Computed values

B3 AlSb, (110) surface, 6.5 Å thick
functional: GGA-PBEsol
mean nearest-neighbor separation: 2.661 angstrom
vertical distance between the film's topmost and bottommost nuclei: 4.880 angstrom
shortest interatomic distance: 2.653 angstrom

TiNbO4 (P-421m, No. 113), neutral titanium-on-niobium antisite defect, supercell of 24 atoms
functional: GGA-PBE
remark: doubtful
density of states within about 0.4 eV of the Fermi energy: 0.446 states/eV per atom
spin polarisation near the Fermi level: 33.90 %
net spin magnetization integrated over the cell: 2.083 Bohr magnetons
largest atomic spin magnetic moment: 0.228 Bohr magnetons

Sr2FeH6 (Fm-3m, No. 225), (111) surface, 4.3 Å thick
functional: GGA-PBE
remark: doubtful
ionisation energy: 2.29 eV

CdSnAs2 (R-3m, No. 166), (11-20) surface, 4.0 Å thick
functional: LDA
ionisation energy: 5.39 eV

Mg5ZnO6 (C2/m, No. 12), phosphorus incorporated on the oxygen sublattice (next to 6 Mg), 1 in every 12 substituted
functional: GGA-PBEsol
remark: doubtful
net spin magnetization integrated over the cell: 0.484 Bohr magnetons
largest atomic spin magnetic moment: 0.236 Bohr magnetons

GeSi5 (Pm, No. 6)
functional: GGA-PBEsol
unit-cell edge length a: 6.695 angstrom
cell parameter along the b axis: 3.870 angstrom
c: 9.470 angstrom
crystallographic density Dx: 2.884 g/cc
mean nearest-neighbor separation: 2.359 angstrom
β (conventional cell): 90.03 °

WTaSTe3 (Pm, No. 6)
functional: MACE-MPA-0 (machine-learned potential)
shear modulus (VRH average): 14.32 GPa
Young's modulus E in the Hill approximation: 35.85 GPa
largest normal-mode wavenumber at the simulation cell's Brillouin-zone center: 262.1 cm^-1
ν_VRH: 0.252
longitudinal sound velocity vl (polycrystalline): 2.306 km/s
transverse acoustic velocity vT in polycrystalline form: 1.328 km/s

AuIn4 (Ccce), (001) surface, 12.8 Å film
functional: RPBE
calculated band gap Eg: 0.00 eV